Task: estimate the PET-OMat-S (machine-learned potential) result for Fe4Pt5Pd (P4/mmm).
Answer: ΔE$_f$ -0.22 eV atom⁻¹

Task: estimate the r2SCAN-L result for a neutral Pb-on-Se antisite (next to 1 Cd and 2 Pb) in PbCdSeTe (P1) (36-atom cell, from the pure elements) (remark: doubtful: it includes the strain energy of another functional's geometry).
Answer: defect formation energy 1.84 eV

Task: estimate the hybrid DFT (HSE06) result for the neutral Pd vacancy ($\mathrm{V_{Pd}}$) in TlPd$_3$H (Pm$\bar{3}$m) (supercell of 40 atoms).
Answer: DOS within ~0.4 eV of E$_F$ 0.072 states/eV per atom

Q: What does hybrid DFT (HSE06) give for Pt$_4$ThLaSi$_4$ (Cmmm)?
A: The DOS within ~0.4 eV of E$_F$ is 0.412 states/eV per atom.

Task: estimate the DFT (r2SCAN) result for Ag replacing Rh ($\mathrm{Ag_{Rh}}$) in GaRh$_2$V (I4/mmm) (on 1 of 16 sublattice sites) (remark: doubtful).
Answer: total spin moment per cell 7.246 Bohr magnetons

Q: What does vdW-DF2 give for a thin film exposing the (100) face of Ni$_4$Co$_4$Mn (approximately 11 Å thick, indexed in the unit cell of the ordered structure)?
A: The magnetic moment per atom is 1.27 μ_B/atom.

Q: What does DFT-PBEsol give for a MnKSb(100) slab (P4/nmm) (9.1 Å thick film) (remark: not the ground state)?
A: The DOS within ~0.2 eV of E$_F$ is 0.792 states/eV per atom, the spin polarization ratio near the Fermi energy is 4.59 % and the maximum local spin moment is 3.428 Bohr magnetons.

Q: What does hybrid DFT (HSE06) give for Fe substituting for Sn (site 2 of 4) in HfSn4S2Se8 (P3m1) (1 in 12)?
A: The total spin moment per cell is 2 Bohr magnetons and the maximum local spin moment is 2.953 Bohr magnetons.

Task: estimate the DFT (r2SCAN) result for InGa2Al3Sb6 (R3).
Answer: cell length a 7.603 angstrom, lattice constant c 21.69 angstrom, D$_{calc}$ 4.889 g/cm^3, average nearest-neighbor distance 2.676 angstrom and average distance from Sb to its 4 nearest neighbors 2.697 angstrom

Q: What does DFT (r2SCAN) give for the (001) surface of Cu7GaAl4 (P-1) (6.3 Å film)?
A: The calculated band gap is 0.00 eV.

Q: What does hybrid DFT (HSE06) give for the (11-20) surface of Y3PSe2 (P-3m1) (8.0 Å film)?
A: The calculated band gap is 0.00 eV.

Q: What does hybrid DFT (HSE06) give for a Cd$_4$S$_3$Se(010) slab (C2/m) (7.7 Å thick film) (remark: doubtful: it includes the strain energy of another functional's geometry)?
A: The surface formation energy is 0.54 J m⁻².

Task: estimate the DFT (r2SCAN) result for the (100) surface of Hf3Si2 (P4/mbm) (7.0 Å film).
Answer: electron work function 3.85 eV

Q: What does r2SCAN+D3(BJ) give for a neutral O vacancy in CaC4O4 (I41/amd) (36-atom cell, from the pure elements)?
A: The defect formation energy is 4.53 eV.

Q: What does DFT-PBEsol give for SmLiTe$_2$ (R$\bar{3}$m)?
A: The cell length a is 4.402 angstrom, the lattice constant c is 20.42 angstrom, the D$_{calc}$ is 5.996 g/cm^3, the average nearest-neighbor distance is 3.034 angstrom and the average distance from Sm to its 6 nearest neighbors is 3.110 angstrom.

Task: estimate the hybrid DFT (HSE06) result for Pd replacing Pt ($\mathrm{Pd_{Pt}}$) (next to 4 Mo and 8 W) in Pt$_2$Mo$_3$W$_3$ (P4mm) (on 1 of 8 sublattice sites).
Answer: DOS within ~0.4 eV of E$_F$ 0.634 states/eV per atom